Task: estimate the HSE06 result for ZrMgN2 (R-3m, #166).
Answer: calculated Eg 2.0 eV

Task: estimate the r²SCAN+rVV10 result for Nb2B3Sb (Cmcm, #63).
Answer: calculated Eg 0.0 eV

Task: estimate the r²SCANh result for Cu5NaS3 (Cmcm, #63).
Answer: calculated Eg 0.8 eV
In experiments on Cu5NaS3 (P6322), the optical gap is 0.49 eV (hydrothermally synthesised, diffuse reflectance).

Task: estimate the HSE06 result for Ir2HgSe4 (P2/m, #10).
Answer: calculated Eg 0.4 eV

Q: What does DD-r²SCANH with spin-orbit coupling give for double perovskite calcium magnesium tungstate?
A: The calculated Eg is 5.8 eV.

Q: What does HSE06 give for Sr3WO6 (tristrontium tungstate) (R-3, #148)?
A: The calculated Eg is 4.8 eV.

Task: estimate the HSE06 result for Ba2Na2KH5Br2 (I4/mmm, #139).
Answer: calculated Eg 4.3 eV

Q: What does HSE06 give for In2Ca3P4 (C2/c, #15)?
A: The calculated Eg is 1.9 eV.

Q: What does r²SCAN0 give for Pd8Zn7BaF48 (R-3, #148)?
A: The calculated Eg is 5.0 eV.

Task: estimate the r2SCAN result for LuO(OH) (lutetium oxyhydroxide) (Pmn21, #31).
Answer: calculated Eg 5.0 eV

Q: What does HSE06 give for MoCa2O5 (C2, #5)?
A: The calculated Eg is 4.4 eV.

Task: estimate the r²SCAN+rVV10 result for YB3O6 (yttrium metaborate) (P-1, #2).
Answer: calculated Eg 6.3 eV